DFT results

Q: What does hybrid DFT (HSE06) give for tetragonal GaInCu<sub>2</sub>S<sub>4</sub> [I-42m]?
A: The formation enthalpy is -0.68 eV atom⁻¹.

Q: What does DFT (r2SCAN) give for monoclinic Zn<sub>2</sub>Cd<sub>2</sub>TeSe<sub>3</sub> [C2]?
A: The formation enthalpy is -0.73 eV atom⁻¹.

Q: What does r²SCAN+U give for triclinic V<sub>4</sub>MgO<sub>10</sub> [P-1]?
A: The formation enthalpy is -2.46 eV atom⁻¹.

Task: estimate the DFT (r2SCAN) result for HfZr4N [C2/c].
Answer: formation enthalpy -0.67 eV atom⁻¹

Task: estimate the r²SCAN+U result for triclinic Ca<sub>16</sub>GeMo<sub>15</sub>O<sub>48</sub> [P-1].
Answer: formation enthalpy -2.63 eV atom⁻¹

Task: estimate the r²SCANh result for tetragonal Al<sub>8</sub>In<sub>23</sub>TiP<sub>32</sub> [P-42m].
Answer: formation enthalpy -0.49 eV atom⁻¹

Q: What does r²SCAN+U give for hexagonal Mo<sub>3</sub>Ni<sub>2</sub>O<sub>8</sub> [P6<sub>3</sub>mc]?
A: The formation enthalpy is -1.67 eV atom⁻¹.

Task: estimate the r²SCAN+rVV10 result for Zr4GeC2 [Cmcm].
Answer: formation enthalpy -0.93 eV atom⁻¹

Q: What does DFT (r2SCAN) give for Co2Ir [Cm]?
A: The formation enthalpy is 0.02 eV atom⁻¹.

Task: estimate the DFT (r2SCAN) result for K2Dy4Cu4S9 [C2/m].
Answer: formation enthalpy -1.66 eV atom⁻¹

Q: What does DFT (r2SCAN) give for Na2CdSnS4 [I-4]?
A: The formation enthalpy is -0.95 eV atom⁻¹.

Task: estimate the r²SCAN+rVV10 result for orthorhombic Li<sub>8</sub>As<sub>2</sub>Se [Immm].
Answer: formation enthalpy -0.94 eV atom⁻¹

Task: estimate the r²SCAN+rVV10 result for trigonal BiSiTe<sub>3</sub> [P-31m].
Answer: formation enthalpy -0.22 eV atom⁻¹

Q: What does DFT (r2SCAN) give for Y3CuSi2 [Pnma]?
A: The formation enthalpy is -0.73 eV atom⁻¹.

Q: What does DFT (r2SCAN) give for rhombohedral Cr<sub>7</sub>Nb<sub>6</sub> [R-3m]?
A: The formation enthalpy is 0.16 eV atom⁻¹.

Task: estimate the DFT (r2SCAN) result for orthorhombic Ta<sub>8</sub>B<sub>11</sub> [Imm2].
Answer: formation enthalpy -0.80 eV atom⁻¹